DFT results

Compound; Symmetry; Method; Remark; Result
SrLaFeRuO6; #4; DFT (r2SCAN); -; "largest atom-resolved magnetic moment 3.75 Bohr magnetons; saturation magnetisation μ_0M_s 0.00 T; energy advantage of parallel spin alignment over the best alternative arrangement -67 meV per magnetic atom"
Y4CoSi2; #12; DFT (r2SCAN); -; "largest atom-resolved magnetic moment 1.51 Bohr magnetons; saturation magnetisation μ_0M_s 0.05 T; magnitude of the spin polarisation of the Fermi-level density of states 20 %; energy advantage of parallel spin alignment over the best alternative arrangement -59 meV per magnetic atom"
Cu2Fe3S3; #119; DFT (r2SCAN); -; "largest atom-resolved magnetic moment 3.06 Bohr magnetons; saturation magnetisation μ_0M_s 0.96 T; magnitude of the spin polarisation of the Fermi-level density of states 100 %; energy advantage of parallel spin alignment over the best alternative arrangement 33 meV per magnetic atom"
LaYb2N3; P-3m1; DFT (r2SCAN); -; "largest atom-resolved magnetic moment 0.83 Bohr magnetons; saturation magnetisation μ_0M_s 0.00 T; magnitude of the spin polarisation of the Fermi-level density of states 0.00 %; energy advantage of parallel spin alignment over the best alternative arrangement -6 meV per magnetic atom"
Tb2FeCoC2; #132; DFT (r2SCAN); 4f moments left out; "largest atom-resolved magnetic moment 1.91 Bohr magnetons; saturation magnetisation μ_0M_s 0.00 T; magnitude of the spin polarisation of the Fermi-level density of states 0.00 %; energy advantage of parallel spin alignment over the best alternative arrangement -130 meV per magnetic atom"
BiMnF6; P21; r²SCAN+U+rVV10; the magnetic order is undecided; "largest atom-resolved magnetic moment 3.26 Bohr magnetons; saturation magnetisation μ_0M_s 0.45 T; energy advantage of parallel spin alignment over the best alternative arrangement 0.0 meV per magnetic atom"
Mn2TiO6; #7; DFT (r2SCAN); -; "largest atom-resolved magnetic moment 2.40 Bohr magnetons; saturation magnetisation μ_0M_s 0.00 T; energy advantage of parallel spin alignment over the best alternative arrangement -26 meV per magnetic atom"
CdCoS2; #160; DFT (r2SCAN); -; "largest atom-resolved magnetic moment 2.35 Bohr magnetons; saturation magnetisation μ_0M_s 0.00 T; energy advantage of parallel spin alignment over the best alternative arrangement -82 meV per magnetic atom"
CuAl3O6; #155; DFT (r2SCAN); -; "largest atom-resolved magnetic moment 0.97 Bohr magnetons; saturation magnetisation μ_0M_s 0.00 T; energy advantage of parallel spin alignment over the best alternative arrangement -127 meV per magnetic atom"
Mn3ReN4; #23; DFT (r2SCAN); the magnetic order is undecided; "largest atom-resolved magnetic moment 3.56 Bohr magnetons; saturation magnetisation μ_0M_s 0.00 T; magnitude of the spin polarisation of the Fermi-level density of states 0.00 %; energy advantage of parallel spin alignment over the best alternative arrangement -304 meV per magnetic atom"
Co3Au; #59; DFT (r2SCAN); -; "largest atom-resolved magnetic moment 2.04 Bohr magnetons; saturation magnetisation μ_0M_s 1.34 T; magnitude of the spin polarisation of the Fermi-level density of states 57 %; energy advantage of parallel spin alignment over the best alternative arrangement 69 meV per magnetic atom"
Hf2NbO6; #14; DFT (r2SCAN); -; "largest atom-resolved magnetic moment 0.34 Bohr magnetons; saturation magnetisation μ_0M_s 0.00 T"
Sc4C3; I4/mmm; DFT (r2SCAN); the magnetic order is undecided; "largest atom-resolved magnetic moment 0.10 Bohr magnetons; saturation magnetisation μ_0M_s 0.11 T; magnitude of the spin polarisation of the Fermi-level density of states 18 %"
HfTiMn3Si; #186; DFT (r2SCAN); the magnetic order is undecided; "largest atom-resolved magnetic moment 2.52 Bohr magnetons; saturation magnetisation μ_0M_s 0.17 T; magnitude of the spin polarisation of the Fermi-level density of states 16 %"
WCo6Ge; #225; DFT (r2SCAN); -; "largest atom-resolved magnetic moment 1.30 Bohr magnetons; saturation magnetisation μ_0M_s 0.00 T; magnitude of the spin polarisation of the Fermi-level density of states 0.00 %; energy advantage of parallel spin alignment over the best alternative arrangement -5 meV per magnetic atom"
CdMnGeO4; #74; r²SCAN+U+rVV10; -; "largest atom-resolved magnetic moment 4.25 Bohr magnetons; saturation magnetisation μ_0M_s 0.00 T; energy advantage of parallel spin alignment over the best alternative arrangement -20 meV per magnetic atom"
VAg2As2; #12; r²SCAN+rVV10; the magnetic order is undecided; "largest atom-resolved magnetic moment 1.14 Bohr magnetons; saturation magnetisation μ_0M_s 0.16 T; magnitude of the spin polarisation of the Fermi-level density of states 30 %; energy advantage of parallel spin alignment over the best alternative arrangement 3 meV per magnetic atom"
Cu3RuO5; #10; DFT (r2SCAN); the magnetic order is undecided; "largest atom-resolved magnetic moment 0.86 Bohr magnetons; saturation magnetisation μ_0M_s 0.00 T"
Sc3Zr2Co4Pd6Al5; #119; DFT (r2SCAN); -; "largest atom-resolved magnetic moment 1.59 Bohr magnetons; saturation magnetisation μ_0M_s 0.00 T; magnitude of the spin polarisation of the Fermi-level density of states 0.00 %; energy advantage of parallel spin alignment over the best alternative arrangement -31 meV per magnetic atom"
AlCr2TiN4; #166; DFT (r2SCAN); the magnetic order is undecided; "largest atom-resolved magnetic moment 2.31 Bohr magnetons; energy advantage of parallel spin alignment over the best alternative arrangement -1 meV per magnetic atom"
Sr5Ru3; #147; DFT (r2SCAN); the magnetic order is undecided; "largest atom-resolved magnetic moment 0.11 Bohr magnetons; saturation magnetisation μ_0M_s 0.02 T; magnitude of the spin polarisation of the Fermi-level density of states 11 %"
BiTiSiO5; #14; r²SCAN+U+rVV10; -; "largest atom-resolved magnetic moment 0.68 Bohr magnetons; saturation magnetisation μ_0M_s 0.00 T; energy advantage of parallel spin alignment over the best alternative arrangement -1 meV per magnetic atom"
SrCo4Al2Ge2; #123; DFT (r2SCAN); -; "largest atom-resolved magnetic moment 0.83 Bohr magnetons; saturation magnetisation μ_0M_s 0.00 T; magnitude of the spin polarisation of the Fermi-level density of states 0.00 %; energy advantage of parallel spin alignment over the best alternative arrangement -9.6 meV per magnetic atom"
SrSc3As3; #123; DFT (r2SCAN); the magnetic order is undecided; "largest atom-resolved magnetic moment 0.06 Bohr magnetons; saturation magnetisation μ_0M_s 0.04 T; magnitude of the spin polarisation of the Fermi-level density of states 32 %"
BaMnSc2S5; #194; DFT (r2SCAN); -; "largest atom-resolved magnetic moment 3.98 Bohr magnetons; saturation magnetisation μ_0M_s 0.00 T; magnitude of the spin polarisation of the Fermi-level density of states 0.00 %; energy advantage of parallel spin alignment over the best alternative arrangement -98 meV per magnetic atom"
Co4Pt; #87; DFT (r2SCAN); -; "largest atom-resolved magnetic moment 2.04 Bohr magnetons; saturation magnetisation μ_0M_s 1.58 T; magnitude of the spin polarisation of the Fermi-level density of states 73 %; energy advantage of parallel spin alignment over the best alternative arrangement 102 meV per magnetic atom"
Yb3Mg2Si3; Cmcm; DFT (r2SCAN); the magnetic order is undecided; "largest atom-resolved magnetic moment 0.27 Bohr magnetons; saturation magnetisation μ_0M_s 0.03 T; magnitude of the spin polarisation of the Fermi-level density of states 85 %; energy advantage of parallel spin alignment over the best alternative arrangement 0.9 meV per magnetic atom"
MnNb2O3; #123; SCAN; -; "largest atom-resolved magnetic moment 3.16 Bohr magnetons; saturation magnetisation μ_0M_s 0.00 T; magnitude of the spin polarisation of the Fermi-level density of states 0.00 %; energy advantage of parallel spin alignment over the best alternative arrangement -13 meV per magnetic atom"
Cr3Ni3C; #227; DFT (r2SCAN); -; "largest atom-resolved magnetic moment 2.16 Bohr magnetons; saturation magnetisation μ_0M_s 0.00 T; magnitude of the spin polarisation of the Fermi-level density of states 0.00 %; energy advantage of parallel spin alignment over the best alternative arrangement -85 meV per magnetic atom"
WFe; #194; DFT (r2SCAN); -; "largest atom-resolved magnetic moment 2.42 Bohr magnetons; saturation magnetisation μ_0M_s 0.00 T; magnitude of the spin polarisation of the Fermi-level density of states 0.00 %; energy advantage of parallel spin alignment over the best alternative arrangement -10 meV per magnetic atom"
Sc2MnNi2Ga; #164; DFT (r2SCAN); the magnetic order is undecided; "largest atom-resolved magnetic moment 3.25 Bohr magnetons; saturation magnetisation μ_0M_s 0.00 T; magnitude of the spin polarisation of the Fermi-level density of states 0.00 %; energy advantage of parallel spin alignment over the best alternative arrangement -173 meV per magnetic atom"
CuIrO2; #166; DFT (r2SCAN); -; "largest atom-resolved magnetic moment 0.58 Bohr magnetons; saturation magnetisation μ_0M_s 0.00 T; magnitude of the spin polarisation of the Fermi-level density of states 0.00 %; energy advantage of parallel spin alignment over the best alternative arrangement -25 meV per magnetic atom"